CoNiO2 in No. 10, -2% biaxial strain in the (010) plane
functional: PBE
mean in-plane stress σ_∥ (positive = tensile): -5.498 GPa

high tridymite (SiO2), -3% biaxial strain in the (11-20) plane, other dimensions held
functional: PBE
mean in-plane stress σ_∥ (positive = tensile): -10.89 GPa

GeSi2N4 in Imma, -2.4% biaxial strain in the (001) plane
functional: PBE
mean in-plane stress σ_∥ (positive = tensile): -13.54 GPa

ordered WSe1.25Te0.75 in No. 156, -3.6% biaxial strain in the (0001) plane, other dimensions held
functional: PBE+D3(BJ)
mean in-plane stress σ_∥ (positive = tensile): -9.013 GPa

CuNi3In2 in P-6m2, +1% biaxial strain in the (0001) plane
functional: PBEsol
remark: doubtful
mean in-plane stress σ_∥ (positive = tensile): 2.422 GPa

2H delafossite CuAlO2, +2% biaxial strain in the (0001) plane, other dimensions held
functional: PBEsol
remark: doubtful
mean in-plane stress σ_∥ (positive = tensile): 6.939 GPa

fluorite-type SrF2, +2.4% biaxial strain in the (110) plane, other dimensions held
functional: PBEsol
mean in-plane stress σ_∥ (positive = tensile): 3.609 GPa

ordered Sn0.5Si0.5O2 in No. 173, -3% biaxial strain in the (0001) plane
functional: rigid-ion Morse (force field)
mean in-plane stress σ_∥ (positive = tensile): -1.616 GPa

In2NAs in No. 31, +3.6% biaxial strain in the (001) plane, other dimensions held
functional: PW91
mean in-plane stress σ_∥ (positive = tensile): 5.116 GPa

Sn5SiGe6 in No. 156, +3% biaxial strain in the (11-20) plane, other dimensions held
functional: PBEsol
mean in-plane stress σ_∥ (positive = tensile): 3.513 GPa

ordered Ba0.5Ca0.5SnO3 in No. 123, -2.4% biaxial strain in the (001) plane
functional: LDA
mean in-plane stress σ_∥ (positive = tensile): -10.24 GPa

RuCuAl in No. 216, +3% biaxial strain in the (111) plane
functional: RPBE
remark: doubtful
mean in-plane stress σ_∥ (positive = tensile): 2.049 GPa

ordered InAs0.5Sb0.5 in No. 115, +1% biaxial strain in the (001) plane
functional: PBEsol
mean in-plane stress σ_∥ (positive = tensile): 0.546 GPa

ordered GaAs0.25Sb0.75 in No. 160, +1.5% biaxial strain in the (0001) plane
functional: PBE+D3(BJ)
mean in-plane stress σ_∥ (positive = tensile): 1.637 GPa

Ba2TiSi2O8 in No. 100, -2.25% biaxial strain in the (100) plane, other dimensions held
functional: LDA
mean in-plane stress σ_∥ (positive = tensile): -5.114 GPa

ordered Ge1.5Si1.5N4 in No. 146, +2% biaxial strain in the (10-10) plane
functional: PBEsol
mean in-plane stress σ_∥ (positive = tensile): 8.670 GPa

SnSb in No. 53, -1% biaxial strain in the (001) plane
functional: PBE
mean in-plane stress σ_∥ (positive = tensile): -0.674 GPa

WS3 in Pm-3m, -1.2% biaxial strain in the (111) plane
functional: r2SCAN
mean in-plane stress σ_∥ (positive = tensile): -1.507 GPa

Ni6MnO8 in No. 166, +1% biaxial strain in the (0001) plane
functional: PBE
mean in-plane stress σ_∥ (positive = tensile): 2.462 GPa

ordered Ba0.5Sr0.5TiO3 in No. 225, +3% biaxial strain in the (001) plane, other dimensions held
functional: LDA
mean in-plane stress σ_∥ (positive = tensile): 11.92 GPa

LaRh3Ga2 in No. 191, -2% biaxial strain in the (0001) plane
functional: PBEsol
mean in-plane stress σ_∥ (positive = tensile): -5.156 GPa

Bi2RuFeO6 in No. 146, +1% biaxial strain in the (0001) plane
functional: MACE-MPA-0 (machine-learned potential)
mean in-plane stress σ_∥ (positive = tensile): 0.403 GPa

ordered Sn0.5Ge0.5Si2N4 in No. 6, -2% biaxial strain in the (001) plane
functional: PBE
mean in-plane stress σ_∥ (positive = tensile): -6.859 GPa

Ni2GaSb in No. 31, +3.6% biaxial strain in the (001) plane
functional: PBEsol
remark: doubtful
mean in-plane stress σ_∥ (positive = tensile): 2.847 GPa

ordered Hf0.5Ti0.5O2 in No. 12, -1.6% biaxial strain in the (001) plane
functional: PBEsol
mean in-plane stress σ_∥ (positive = tensile): -4.433 GPa

NaSbO2 in No. 99, +2% biaxial strain in the (110) plane, other dimensions held
functional: PBEsol
remark: doubtful
mean in-plane stress σ_∥ (positive = tensile): 2.386 GPa

Ba2SrPbO in P4/mmm, +1.2% biaxial strain in the (001) plane
functional: PBEsol
mean in-plane stress σ_∥ (positive = tensile): 0.817 GPa

Ga3AsSb2 in No. 119, -3% biaxial strain in the (001) plane
functional: PBEsol
mean in-plane stress σ_∥ (positive = tensile): -3.084 GPa

RbCdSb in P4/nmm, +2.4% biaxial strain in the (001) plane
functional: LDA
mean in-plane stress σ_∥ (positive = tensile): 1.166 GPa

RuNiSi2 in P21, -3.6% biaxial strain in the (001) plane, other dimensions held
functional: PBEsol
mean in-plane stress σ_∥ (positive = tensile): -24.04 GPa

Ni2GeSi in Pmn21, +1.5% biaxial strain in the (001) plane
functional: PBE
mean in-plane stress σ_∥ (positive = tensile): 3.079 GPa

rhombohedral Sb in No. 166, +1.5% biaxial strain in the (11-20) plane
functional: PBEsol
mean in-plane stress σ_∥ (positive = tensile): 1.215 GPa